Formula & Symmetry & Case & Functional & IP [eV] \\
\hline
Pb3S2I2 & - & thin film exposing the (110) face, ~12 Å thick, indexed on the ordered crystal's axes, outermost Pb replaced by Ge & r²SCAN & 5.88 \\
GeAs2 & - & sheet & DFT-LDA & 5.30 \\
tetragonal CuIn2AsS2(100) surface & I-4m2 & 4.1 Å thick film & GGA-PBEsol & 5.05 \\
trigonal RaCd2P2(11-20) surface & P-3m1 & 11.0 Å thick film & GGA-PBEsol & 3.80 \\